Computed values

According to PBEsol, Si: the Si(001) surface with 3 Cl added and 2 Si removed, structure 7daeec has an energy relative to the starting structure of -0.36 eV.